a-In-Zn-O (cation ratio In:Zn = 5:1), O atom (bonded to 2 In and 2 Zn; 2.60 Å from the defect) at interstitial H (charge -1; as H on metal; nearest metals Zn at 1.7 Å, In at 2.0 Å, Zn at 2.5 Å, Zn at 3.2 Å and In at 3.3 Å)
functional: r2SCAN meta-GGA
remark: such values missed their lab check; a learned potential made the glass; usually not the lowest form at this charge
quadrupole coupling C_Q of ¹⁷O: -1.41 MHz
field-gradient asymmetry η: 0.53

the second transition state in the aqueous oxidation of the Si-H bond of Si(SiH3)2F-H (a cluster model of silicon) by H2O2 with NH3, 3 further explicit waters, etchant at 1 mol/L, its parts already together, multistep oxidation; at this point: H-O forms, Si-H breaks and O-O breaks
functional: B3LYP-D4/C-PCM
Si-H distance (bond to the leaving group): 1.617 Å
magnitude of the imaginary frequency: 644 cm-1

TaN (P-6m2), Cd on N's site, rich limits set by the pure elements or spontaneous vacancies, ignoring other compounds
functional: PBEsol on r2SCAN geometries
remark: not checked against measurements; a structure wasn't relaxed in its final electronic state; may not be converged with the cell's size
solution energy (Ta-rich, Cd from bulk Cd): 10.90 eV
solution energy (N-rich, Cd from bulk Cd): 13.56 eV

a-Ga-Zn-O (cation ratio Ga:Zn = 2:1), O atom (bonded to 2 Ga and 1 Zn; to 2 Ga and 2 Zn without the defect; 2.56 Å from the defect) at interstitial H (charge -1; as a hydroxyl; nearest metals Ga at 2.5 Å, Zn at 2.5 Å, Zn at 2.5 Å, Zn at 2.6 Å and Ga at 2.7 Å)
functional: r2SCAN meta-GGA
remark: not checked against measurements; a learned potential made the glass; metals trap two of the electrons; includes a lasting rearrangement of the glass; without the cell's charged background, about 0.2 eV higher per unit of positive charge; with the core hole its sign may differ
initial-state O 1s binding-energy shift (relative to its element's mean in the defect-free film): -0.39 eV
initial-state O 1s binding-energy shift (relative to the same atom without the defect): -0.25 eV

interstitial Cl in amorphous In-Ga-Zn oxide (In:Ga:Zn = 1:2:1)
functional: HSE06 (relaxed in HSE06)
remark: a learned potential made the glass; not checked against measurements; a lower hop is often missed; one hop doesn't show how mobile it is
standard deviation over sites of the lowest single-hop barrier (charge -1, Cl moves to another place): 0.94 eV

theta-Al2O3, silicon–hafnium defect pair (Si_Al–Hf_Al), charge -1, spin 1/2, on the Al site with 4 O at a mean 1.77 Å and the Al site with 6 O at a mean 1.93 Å, about Cs symmetry, nucleus: Hf with 6 O at 2.03 to 2.35 Å, part of the defect and with the most spin
functional: r2SCAN on HSE06 geometries
net spin on the atom (in its Voronoi cell): 0.299 electrons

aqueous cleavage of the Si-H bond of SiH(NH2)2-H (a cluster model of hydrogen-rich nitride or polysilazane) by HF, with 3 extra explicit water molecules and 1 M etchant, via an associative route
functional: ωB97M-V/C-PCM//B3LYP-D4
remark: this method missed its lab check
Gibbs energy of the product complex relative to the separated reactants (25 °C): -155.7 kJ/mol

Si_C near the 4H-SiC(1-100)/SiO2 interface, 4-fold Si-coordinated site in 4H-SiC, 2.1 Å away from interface 2
functional: HSE06 hybrid DFT
remark: one site in one model; this method missed its lab check
isotropic Si-29 hyperfine coupling of the atom with the most spin (charge state +1): -5.5 MHz

GaN, fluorine–cadmium defect pair (F_i–Cd_Ga), q = -1, S = 1/2, approximately C1 symmetry
functional: DD-PBE0 on HSE06 geometries
net spin on all the Cd atoms: 0.02 electrons
net spin on all the F atoms: 0.05 electrons
net spin on all the Ga atoms: -0.01 electrons
net spin on all the N atoms: 0.94 electrons

amorphous SiOₓ with x = 1.75 (modelled as Si40O70), reaction Si-O + H2 → Si-H + H-O of one molecule with one Si-O bond, at one 1.62 Å bond picked as typical, with the attacked Si bonded to 4 O, and the leaving O to 2 Si at an angle of 125° to the bond
functional: PBE0-D3(BJ) on r2SCAN+rVV10 geometries
remark: not checked against measurements; the glass is a bond-switching model
energy of the molecule beside the bond before it reacts (relative to the free gas and the empty glass): 0.37 eV

a-In-Zn-O (cation ratio In:Zn = 1:5), O atom (neighbours Zn at 1.88 Å (which has 4 O), Zn at 1.92 Å (4 O), In at 2.09 Å (5 O)), quenched structure 1, no defects, broadening of 1 eV, energy axis shifted so the ZnO peak matches experiment
functional: LAK with a full core hole on r2SCAN geometries
remark: such values missed their lab check; a learned potential made the glass
onset of the O K-edge absorption (where the cross-section reaches 0.25 Mb): 530.90 eV
centroid of the O K-edge absorption (over 528 to 548 eV): 538.50 eV
peak energy of the O K-edge absorption (1st of 5 peaks): 533.4 eV
peak energy of the O K-edge absorption (2nd of 5 peaks): 536.9 eV
peak energy of the O K-edge absorption (3rd of 5 peaks): 541.7 eV
peak energy of the O K-edge absorption (4th of 5 peaks): 544.0 eV

short-circuited Ni(001)/Hf0.5Zr0.5O2(001)/Ni(001) capacitor with the film in the ferroelectric Pca2_1 phase, single-domain ordered-alloy film of 8 cation layers, abrupt interfaces, fcc-Ni coherently strained to the film, cubic fluorite as the polarization reference
functional: r2SCAN+rVV10
remark: this method missed its lab check; includes any change in the interface's bonding
change in the electron barrier on polarization switching (pointing away from the electrode minus toward it): -0.44 eV
effective screening length: -0.033 Å

quartz (SiO2) (P3221), oxygen–zirconium defect pair (O_i–Zr_Si), charge -1, spin 1/2, about C1 symmetry, nucleus: Si with 4 O at 1.59 to 1.63 Å, 2.92 Å from the atom with the most spin
functional: HSE06 hybrid DFT
remark: the isotropic part lacks core polarization
principal ²⁹Si hyperfine value (smallest in size): 0.38 MHz
principal ²⁹Si hyperfine value (middle in size): 1.66 MHz
principal ²⁹Si hyperfine value (largest in size): 1.72 MHz

the reaction SiH2I2* → SiHI2* + H* on Si-terminated tetragonal WSi2(112) precovered with 5.6 I per nm², 1.24 nm² cell
functional: RPBE//rev-vdW-DF2
remark: the surface itself rearranges; the layer rearranges into a higher form than its reference, and a lower one may exist; the layer has a lower arrangement that the search missed; the barrier may be too high, as the path starts above the reactants' lowest state; may include a further rebuilding of the surface; a lower path, on which other bonds change too, may exist
reverse activation barrier from the separately adsorbed products: 2.16 eV

Si(100)-(2×1), with one H on each dimer atom, band of the C-C stretch of CH3 bonded to C (mixed with the rock of CH3 bonded to C; the higher in wavenumber of 2 such; one mode per cell) at the reacting site after the step Si-H* + Ru(EtCp)(dmpd) → Si-Ru(EtCp)* + Hdmpd (dmpd = 2,4-dimethylpentadienyl), 1.2 nm² cell
functional: DFT (PBEsol)
remark: the product may have lower forms
mean length of the stretching bonds: 1.519 Å

monoclinic HfO2(001) between Ti3AlC(001) electrodes, Hf atom (bonded to 4 O at 1.98 to 2.47 Å, 1 Al at 2.97 Å and 1 Ti at 3.19 Å; 3.4 Å from the defect's centre; 2.6 Å into the monoclinic HfO2(001) from the electrode's outer plane) at F on O's site (2.7 Å into the monoclinic HfO2(001) from the electrode's outer plane) in a stack
functional: r2SCAN ΔSCF
remark: atoms' shifts narrowly missed their lab check; one small model of the interface; atoms move off their sites; the stack's own moments are left out; a final state screened by an electron from the metal, up to 1 eV under the poorly screened one; the oxide's binding energies are probably too high
difference of the Hf 4f binding energy from that of gaseous HfF4 (the solid's counted from the Fermi level, and the gas's from the vacuum level): -9.21 eV

CoSi2(111) (Si/Co/Si trilayer termination) + 8.2 O/nm² (adsorbed on the bare surface), removal of one surface atom as SiO(g), surface unit cell of 1.10 nm²
functional: rev-vdW-DF2//r2SCAN+rVV10
remark: not checked against measurements; a rebuilt layer, which a real surface needn't reach; an upper bound
removal energy (at the easiest site found, with any ligands taken from the surface): 3.13 eV

protonolysis reaction AlF3(g) + HBr(g) → AlBrF2(g) + HF(g)
functional: PBE0-D3(BJ)//ωB97X-D3(BJ)
remark: the same calculation in ωB97M-V missed its lab check on activation energies; the saddle lies below the separated products
activation enthalpy at 298 K (from separated reactants, singlet path): -31.3 kJ/mol

cubic Y2O3, nitrogen–germanium defect pair (N_O–Ge_Y), charge -1, spin 1/2, on the Y site with 6 O at a mean 2.28 Å, about C1 symmetry, nucleus: Ge with 1 N at 1.82 Å and 2 O at 1.91 to 1.95 Å, part of the defect and with the most spin
functional: DD-PBE0 on HSE06 geometries
remark: this charge is never the stable one; the isotropic part lacks core polarization
isotropic ⁷³Ge hyperfine coupling a: -692 MHz
axial ⁷³Ge hyperfine coupling b (A∥ = a + 2b): -18.8 MHz

reaction Cu(CH3C(O)CHC(CH2)O)(P(CH3)3)* → Cu(P(CH3)3)* + CH3C(O)CHC(CH2)O* on Al/Cu-terminated η2-CuAl(001) (axes b < c < a)
functional: harmonic transition-state theory on optB88-vdW//rev-vdW-DF2
remark: the same calculation in rev-vdW-DF2 missed its lab check on barriers
log10 of the backward rate constant in s⁻¹ (300 °C, per site at unit coverages): 8.2

AlN(10-10) passivated with one NH2 group on every outermost Al and one H atom on every outermost N, band of the N-C stretch of CH3 bonded to N (mixed with the C-C stretch of CH3 bonded to C; the 3rd highest in wavenumber of 3 such; 2 modes per cell) at the reacting site after the step N-H* + Hf(NEtMe)4 → N-Hf(NEtMe)3* + HNEtMe, 0.9 nm² supercell
functional: rev-vdW-DF2
remark: the product may have lower forms
harmonic wavenumber (intensity-weighted mean): 972 cm-1

a-In-Zn-O (cation ratio In:Zn = 1:3), O atom (bonded to 4 Zn; 2.80 Å from the defect) at interstitial H (charge +1; as a hydroxyl; nearest metals Zn at 2.3 Å, Zn at 2.5 Å, Zn at 2.5 Å, Zn at 2.5 Å and In at 2.6 Å)
functional: HSE06 on r2SCAN geometries
remark: such values missed their lab check; a learned potential made the glass
quadrupole coupling C_Q of ¹⁷O: 1.82 MHz

3-atom Ti cluster on bare β-Si3N4(0001), lowest-energy structure found, surface reactions included
functional: r2SCAN+rVV10
remark: may include a change of the surface itself; it reacts with the surface, and a lower structure may well be missing; the surface is metastable, as it has a lower form
net Bader charge on the cluster: 5.85 e
net Hirshfeld spin moment on the cluster: 0.0 μB
adhesion energy against the free cluster frozen in this shape (positive if bound): 18.01 eV

O vacancy near the interface of orthorhombic HfO2(100) on amorphous SiO2, in orthorhombic HfO2, 0.7 Å from interface 1
functional: r2SCAN meta-GGA
remark: one site in one model; a metastable level in HSE06; the defect moves or rebonds away from this site; the same calculation in HSE06 missed its lab check
transition level above valence band of orthorhombic HfO2 (+2/+1): 4.78 eV